| Compound | Space group | System | Method | Remark | Result |
|---|---|---|---|---|---|
| Al_i in a-SiCN:H ([H] = 39 at.%) | - | charge 0, mean over cells' lowest sites | r²SCAN+rVV10 on r²SCAN geometries | not checked against measurements; the glass is a bond-switching model; charge or spin leaves the guest in some cells | insertion energy relative to bulk Al 0.66 eV; formation energy with μ_Al set to the energy of an isolated Al atom -3.08 eV |
| Nb | Im$\bar{3}$m | off-center substitutional H at the Nb site | DFT (r2SCAN) | not checked against measurements | formation energy above that of the most favorable H site 2.52 eV |
| lead–bismuth neutral-atom pair in isolation | - | lowest electronic state found, classical scattering by the repulsive part of the potential, Pb striking Bi at rest, by laboratory energy | scalar-relativistic r²SCAN | not checked against measurements | elastic stopping cross section at 199 eV 642 eV Å²; elastic stopping cross section at 597 eV 1290 eV Å²; elastic stopping cross section at 1991 eV 2580 eV Å²; elastic stopping cross section at 5974 eV 4420 eV Å² |
| V_Si near the interface of a pseudomorphic Si$_{0.5}$Ge$_{0.5}$ epilayer on Si(001) | - | 0.7 Å into the Si0.5Ge0.5 from interface 1, at a site bonded to 2 Ge + 2 Si | hybrid DFT (HSE06) | one site in one model; this method missed its lab check | -1/-2 trap level above the silicon valence band edge 1.06 eV; energy from the -1/-2 defect level up to the conduction band minimum of silicon 0.07 eV |
| H-terminated Si(001)-(2×1) with one subsurface Ge atom directly below the reaction site | - | reaction SiH4(g) + H* → SiH3* + H2(g) (exchange with a surface group; the molecule's Si atom gives one of its own H atoms to the leaving group, and takes the surface's) at a surface Si atom, 2.36 nm² cell | HSE06-D3(BJ)//r²SCAN+rVV10 | not checked against measurements | E$_{ads}$ before reaction (negative = bound) -0.30 eV; net reaction energy including product desorption, from separated reactants to separated products -0.28 eV; ΔE$_{rxn}$ from the separated reactants to the adsorbed products, prior to desorption -0.32 eV; product desorption energy 0.05 eV |
| anion dissociation (FeF$_2$(CO)$_3$⁻ → FeF(CO)$_3$⁻ + F, gas phase) | - | - | ωB97M-V//ωB97X-D3(BJ) | not checked against measurements; far from the other functionals; a ground state's spin is unsure; spin-contaminated | energy change on dissociation at 0 K 3.71 eV |
| Cu (111), bare | - | tetrakis(dimethylamido)hafnium adsorbed on a full inhibitor layer of (dimethylamino)dimethyl(octyl)silane (bound by SiMe2(nOct)(NMe2) → SiC12H28N* + ½ H2; 1.3 per nm²), less one molecule per cell,, 1.48 nm² cell | transition-state theory on r²SCAN+rVV10 | not checked against measurements; with estimated vibrations | Arrhenius activation energy for molecular desorption (250 °C) 1.47 eV; lg(A/s⁻¹) for desorption of the undissociated molecule, T = 250 °C 22.3; log10 of the rate coefficient for molecular desorption in s⁻¹ at 150 °C 4.8; log10 of the rate coefficient for molecular desorption in s⁻¹ at 250 °C 8.1; log10 of the rate coefficient for molecular desorption in s⁻¹ at 350 °C 10.4 |
| isolated neutral Mo–Mo atom pair | - | lowest electronic state found, spin-unrestricted | scalar-relativistic MP2 | less sure, as one determinant describes the pair poorly; unlike r2SCAN's | net unpaired electron count at an internuclear distance of 1.8 Å 2 |